Computed values

formula, symmetry, case, method, mean nearest-neighbour (NN) spacing [Å], height difference between the highest and lowest nuclei in the film [Å], min. internuclear distance [Å]
BaYPt2P2(11-20) surface, "P-3m1, no. 164", 4.1 Å thick layer, r²SCAN, 2.554, 3.177, 2.320
Zr3Mn3Ge2Si, P-62m, "(10-10) surface, 17.0 Å film", GGA-PBEsol, 2.541, 15.69, 2.381
WGe2(101) surface, "I4/mmm, no. 139", 15.3 Å thick layer, r²SCAN, 2.650, 14.33, 2.613
Mg3Ag2Ga9(010) surface, "C2/m, no. 12", 9.6 Å thick layer, r²SCAN, 2.709, 8.710, 2.585